DFT results

We ran r²SCAN on substitutional nickel on the titanium site in anatase (titanium dioxide) (μ_tot(q = -1) = 1 μB, μ_tot(q = -2) = 2 μB) (remark: such values missed their lab check) and found that its Franck–Condon shift d_FC in charge state -1, from the geometry of charge state -2 is 0.97 eV, its Huang–Rhys factor for lattice relaxation after the charge-state change -2 → -1, evaluated in charge state -1 is 16, its effective phonon energy ħΩ in charge state -1, along the -1/-2 configuration coordinate is 53 meV, its Franck–Condon shift d_FC in charge state -2, from the geometry of charge state -1 is 0.99 eV, its Huang–Rhys factor for lattice relaxation after the charge-state change -1 → -2, evaluated in charge state -2 is 21 and its effective phonon energy ħΩ in charge state -2, along the -1/-2 configuration coordinate is 41 meV.
When a Cl atom (bonded to Mo; one of 2 alike) of intact adsorbed MoOCl4 on Ir(111) with a quarter monolayer of O adsorbed at fcc hollows in a (2×2) pattern (adsorption density 0.98 nm⁻²) is calculated with r²SCAN ΔSCF on r²SCAN+rVV10 geometries (remark: not checked against measurements; at best metastable, as a reacted form is lower), the BE(Cl 2p3/2) + Φ(adsorbate-free surface) − BE(Cl 2p3/2, Cl bonded to Mo in MoOCl4 gas) is -2.76 eV, the Cl 2p3/2 BE shift, initial-state part (adsorbate-free surface WF added, reference: Cl bonded to Mo in gas-phase MoOCl4) is -0.76 eV and the Cl 2p3/2 BE shift due to final-state effects, referenced to Cl bound to Mo in MoOCl4 vapor (WF of the adsorbate-free surface added to the BE) is -2.00 eV.